Computed values

r2SCAN+D3(BJ) gives HfNbSn2S4Se4 (P-1, triclinic) a mean distance from Nb to its 6 nearest neighbours of 2.565 Å.
hybrid DFT (HSE06) predicts that LuNbSe4 (P2/c, monoclinic) has a mean distance from Nb to its 6 nearest neighbours of 2.569 Å.
DFT (r2SCAN) predicts that BiNbO4 (P2/c) has a mean distance from Nb to its 6 nearest neighbours of 2.020 Å.
DFT (r2SCAN) predicts that Ta2Nb2V2AsP5 (Cm) has a mean distance from Nb to its 6 nearest neighbours of 2.537 Å and a mean distance from V to its 6 nearest neighbours of 2.459 Å.